Computed values

According to DFT (r2SCAN), NaInSnO4 (space group Pnma) has a calculated density of 6.19 g/cc and an atomisation energy per atom of 4.46 eV per atom. At the the study of a defect (r²SCAN, against HSE06's band edges) level, an Al-for-Si substitution in SrSiO₃ (space group No. 221) shows a defect formation energy for a midgap Fermi level, minimized over the allowed atomic chemical potentials of -1.55 eV. At the r²SCAN+rVV10 level, Ag₂ZrF₇ (space group No. 15) shows an ECS flatness of 1.29 and a surface area fraction of the dominant form on the equilibrium crystal shape of 36 %. At the DFT (r2SCAN) level, InAl₃As₄ (space group No. 215) shows a net magnetization of 0.0 μB/atom.